When a Si_{In} center in AlInSb2 (space group Cm) (substituted fraction x = 1/9) is calculated with DFT (r2SCAN), the cell parameter a is 6.423 Å, the cell parameter along the b axis is 5.602 Å, the lattice constant c is 6.434 Å, the average bond length at the dopant site (10 nearest neighbors) is 3.187 Å and the volume change per atom is -1.110 %.